Simulation summary

When a Ti atom (bonded to 4 N, and to Mo of the surface) of intact adsorbed Ti(NMe2)4 on clean Mo(110) surface (coverage 0.89 per nm²) is calculated with r²SCAN ΔSCF on r²SCAN+rVV10 geometries (remark: not checked against measurements; less sure for a transition metal in a compound), the core-level Ti 2p3/2 binding-energy shift (relative to Ti bonded to 4 N in gaseous Ti(NMe2)4, after adding the adsorbate-free surface's work function) is -1.15 eV, the initial-state part of the Ti 2p3/2 shift (relative to Ti bonded to 4 N in gaseous Ti(NMe2)4, after adding the adsorbate-free surface's work function) is 1.85 eV and the final-state (screening) part of the Ti 2p3/2 shift (relative to Ti bonded to 4 N in gaseous Ti(NMe2)4, after adding the adsorbate-free surface's work function) is -3.00 eV.

We ran HSE06 ΔSCF on r²SCAN+rVV10 geometries on a Ti atom (in C6H23HfN6Ti; bonded to 5 N) of the adsorbed product of the step Hf-N-H* + Ti(NMe2)4 → Hf-N-Ti(NMe2)3* + HNMe2 (earlier: HfCl4 binds at N-H and loses Cl as HCl, then NH3 replaces the grafted group's Cl with NH2, releasing HCl (three times)) on (0001)-oriented β-Si3N4 with surface concentrations of 6.0 × 10¹⁴ NH2/cm² and 6.0 × 10¹⁴ NH/cm² (coverage 0.67 per nm²) (remark: not checked against measurements; the product may have lower forms; less sure for a transition metal in a compound) and found that its core-level Ti 2p3/2 binding-energy shift (relative to Ti bonded to 4 N in gaseous Ti(NMe2)4) is -1.51 eV.

We ran PBEsol ΔSCF on r²SCAN+rVV10 geometries on a surface Ti atom (bonded to 2 O and 3 N, and to O of the adsorbate; 1.2 Å below the adsorbate-free surface's top heavy atom; one of 2 alike) beside reacted O3 (split into O (on Ti) and O2 (on Ti)) on (111) face of TiN with a full O adlayer, one-third H-capped, occupying the positions of the missing next N layer (coverage 1.08 per nm²) (remark: its lab check passed, but had no case like this; an idealized termination; other products may be lower) and found that its Ti 2p3/2 CLS relative to the substrate component is 0.31 eV.

We ran PBEsol ΔSCF on r²SCAN+rVV10 geometries on a Ti atom (in I3Ti; bonded to 3 I, and to 3 Si of the surface) of reacted TiI4 (split into I3Ti (on Si) and I (on Si)) on bare Si(100) p(2×2) surface with tilted dimers (coverage 0.85 per nm²) (remark: not checked against measurements; other products may be lower; less sure, as electrons probably drifted into a level that the hole pulls down; less sure for a transition metal in a compound) and found that its core-level Ti 2p3/2 binding-energy shift (relative to Ti bonded to 4 I in gaseous titanium tetraiodide) is -2.91 eV.

We ran PBEsol ΔSCF on r²SCAN+rVV10 geometries on a surface Ti atom (bonded to H and 8 Si, and to C and In of the adsorbate; level with the adsorbate-free surface's top heavy atom) beside reacted InMe3 (split into C2H6In (on Si and Ti) and CH3 (on Si)) on bare TiSi2 (001) substrate (C54 phase) (coverage 0.64 per nm²) (remark: its lab check passed, but had no case like this; the thin slab distorts; the surface is metastable, as it has a lower form; other products may be lower) and found that its Ti 2p3/2 CLS relative to the substrate component is 0.64 eV.

When a Ti atom (bonded to 4 I, and to 2 O of the surface) of intact adsorbed TiI4 on amorphous SiO2 with 4.1 OH per nm² (coverage 0.69 per nm²) is calculated with PBEsol ΔSCF on r²SCAN+rVV10 geometries (remark: not checked against measurements; one small patch, and a learned potential made the glass; the surface is metastable, as it has a lower form; less sure for a transition metal in a compound), the core-level Ti 2p3/2 binding-energy shift (relative to Ti bonded to 4 I in gaseous titanium tetraiodide) is -0.76 eV.

When a Ti atom (in ITi; bonded to I, and to 2 O and 2 Ru of the surface) of reacted TiI4 (split into ITi (on O and Ru) and 3 × I (on Ru)) on 0.25 ML O(hcp)/Ru(0001)-(2×2) (coverage 0.99 per nm²) is calculated with r²SCAN ΔSCF on r²SCAN+rVV10 geometries (remark: not checked against measurements; other products may be lower; less sure for a transition metal in a compound), the core-level Ti 2p3/2 binding-energy shift (relative to Ti bonded to 4 I in gaseous titanium tetraiodide, after adding the adsorbate-free surface's work function) is -3.10 eV, the initial-state part of the Ti 2p3/2 shift (relative to Ti bonded to 4 I in gaseous titanium tetraiodide, after adding the adsorbate-free surface's work function) is -1.11 eV and the final-state (screening) part of the Ti 2p3/2 shift (relative to Ti bonded to 4 I in gaseous titanium tetraiodide, after adding the adsorbate-free surface's work function) is -1.99 eV.

We ran PBEsol ΔSCF on r²SCAN+rVV10 geometries on a surface Ti atom (bonded to 5 O and Cl; 2.5 Å below the surface's top heavy atom; one of 7 alike) of chlorinated rutile TiO2(110), with 2.6 terminal Cl and 2.6 bridging Cl per nm² (remark: its lab check passed, but had no case like this; the substrate's Ti line converged slowly; less sure for a transition metal in a compound) and found that its Ti 2p3/2 CLS relative to the substrate component is -0.13 eV.